DFT results

zinc-blende GaSb (F-43m), Ga on Sb's site next to Te on Sb's site
functional: r2SCAN
binding energy (positive if they attract) (Ga_Sb(-2) + Te_Sb(+1) → Ga_Sb–Te_Sb(-1)): 0.45 eV